| Crystal | Symmetry | Functional | Formation energy [eV/atom] |
|---|---|---|---|
| hexagonal AlNiZn2 | P6_3/mmc, no. 194 | r2SCAN meta-GGA | -0.28 |